{"formula": "tetragonal Pt4Ni3Sn", "sg": "I4/mmm, #139", "xc": "DFT-r2SCAN", "remark": "doubtful", "formation energy [eV per atom]": -0.22}
{"formula": "tetragonal Sr5Se4Te (100) surface", "sg": "I4/m, #87", "case": "film thickness 5.0 Å", "xc": "DFT-r2SCAN", "surface energy per unit area [J m-2]": 0.54}
{"formula": "Ti3CrCN3", "sg": "R3m", "case": "Sn substituting for Ti (site 1 of 3), 16.7% Sn", "xc": "DFT-PBEsol", "cell length a [Å]": 3.021, "c-axis length [Å]": 29.21, "average nearest-neighbor distance at the 6-coordinate dopant site [Å]": 2.247, "relative change in mean atomic volume [%]": 4.435}
{"formula": "NiAgCu3", "sg": "R3m", "xc": "DFT-r2SCAN", "cell length a [Å]": 2.619, "c-axis length [Å]": 31.59, "calculated density [g/cc]": 9.485, "average nearest-neighbour interatomic distance [Å]": 2.519, "smallest interatomic separation [Å]": 2.473}